Computed values

Ni(CO)2_ads on nickel (111) was studied in rev-vdW-DF2 (remark: this method missed its lab check), where its energy of formation from Ni(s), CH4(g), H2O(g) and H2(g) equals 2.58 eV.

(CH3)3CNH_ads on molybdenum (110) was studied in RPBE//rev-vdW-DF2 (remark: the same calculation in rev-vdW-DF2 missed its lab check), where its formation energy taking CH4(g), NH3(g) and H2(g) as reference states equals 2.97 eV.

Within HSE06 hybrid DFT, N on O's site in amorphous In-Ga-Zn oxide (In:Ga:Zn = 1:1:2) (mean over 4 sites with 2 Ga + 1 Zn around the defect's anion, Fermi level at the conduction band minimum, against ½N2 and ½O2) (remark: a learned potential made the glass; not checked against measurements, and a related check on crystals missed; a single hole may be bound too weakly) is found to have an energy required to form the defect in charge state 0 of 4.45 eV.

CH2CH2OH adsorbed on Rh(111) was studied in rev-vdW-DF2 (remark: this method missed its lab check), where its formation energy taking CH4(g), H2O(g) and H2(g) as reference states equals 1.39 eV.

CH3NH adsorbed on C54-TiSi2(111) with Si termination was studied in r2SCAN+rVV10//rev-vdW-DF2 (remark: the same calculation in rev-vdW-DF2 missed its lab check), where its formation energy taking CH4(g), NH3(g) and H2(g) as reference states equals 0.14 eV.

Within optB88-vdW//rev-vdW-DF2, Al(N(CH3)2) adsorbed on Al-terminated γ-TiAl(110) (remark: the same calculation in rev-vdW-DF2 missed its lab check) is found to have an energy of formation from Al(s), CH4(g), NH3(g) and H2(g) of 0.59 eV.

MoO adsorbed on the (110) facet of Mo3Si with Si as the terminating layer was studied in r2SCAN+rVV10//rev-vdW-DF2 (remark: the same calculation in rev-vdW-DF2 missed its lab check), where its E_form (ref. Mo(s), H2O(g), H2(g)) equals 0.00 eV.

atomic N adsorbed on Si-terminated tetragonal MoSi2(112) precovered with 16.9 Si per nm² (1.24 nm² cell) was studied in r2SCAN+rVV10//rev-vdW-DF2 (remark: the same calculation in rev-vdW-DF2 missed its lab check on clean surfaces; the surface itself rearranges; the layer rearranges into a lower form than its reference; the layer has a lower arrangement that the search missed), where its formation energy ΔE_f with respect to gaseous NH3 and H2 equals 0.14 eV and its ΔE_ads relative to the clean surface (positive = weaker adsorption) equals 0.17 eV.

Within HISS, V_O near the SiO2/Si(110) interface (in a-SiO2 2.6 Å from interface 2, at a site bound to 2 Si, Fermi energy at the Si valence-band edge, against the isolated O2 molecule) (remark: one site in one model; probably a metastable form; not checked against measurements) is found to have a formation energy of the +2 charge state of 5.96 eV and a formation energy of the +1 charge state of 6.85 eV.

Within optB88-vdW//rev-vdW-DF2, MoN(PF3)2 bound to the (001) face of β-Mo2N terminated by both molybdenum and nitrogen (remark: the same calculation in rev-vdW-DF2 missed its lab check) is found to have a reaction energy of formation from solid molybdenum and the gases HF, PH3, NH3 and H2 of -4.98 eV.

Within HSE06 hybrid DFT, interstitial O near the interface of amorphous HfO2 on amorphous InGaZnO4 (1.4 Å into the amorphous InGaZnO4 from interface 1, bonded to 1 O at charge +2, bonded to 1 Ga + 3 Zn at charge -2, Fermi level at the VBM of amorphous InGaZnO4, against O2 molecules) (remark: one site in one model; the defect moves or rebonds away from this site; not checked against measurements) is found to have a formation energy of the 0 charge state of 0.59 eV.

Within RPBE on r2SCAN geometries, Ta vacancy (V_Ta) in amorphous Ta4N5 (averaged over the different sites) (remark: not checked against measurements; a learned potential made the glass; sites were chosen for an easy hop of the host's atom) is found to have a ΔE_f relative to bulk tantalum of 1.57 eV.

Within r2SCAN meta-GGA, F on O's site in amorphous InGaZnO4 of low density (5.24 g/cm³) (at an O site originally bonded to Ga at 1.86 Å, Ga at 1.88 Å, Zn at 2.04 Å, Fermi level at the conduction band minimum, against ½F2 and ½O2) (remark: a learned potential made the glass; not checked against measurements; one site in one model) is found to have an energy required to form the defect in charge state +1 of -1.07 eV.

RuH2 adsorbed on Al-terminated RuAl(100) was studied in RPBE//rev-vdW-DF2 (remark: the same calculation in rev-vdW-DF2 missed its lab check), where its ΔE_f vs. Ru(s) and H2(g) equals -0.16 eV.

atomic silicon adsorbed on Al-terminated Al3Ta(110) was studied in RPBE//rev-vdW-DF2 (remark: the same calculation in rev-vdW-DF2 missed its lab check), where its formation energy ΔE_f with respect to gaseous SiH4 and H2 equals 0.52 eV.

Within r2SCAN+rVV10//rev-vdW-DF2, SiC_ads on ruthenium (0001) (remark: the same calculation in rev-vdW-DF2 missed its lab check) is found to have a formation energy taking CH4(g), SiH4(g) and H2(g) as reference states of 0.28 eV.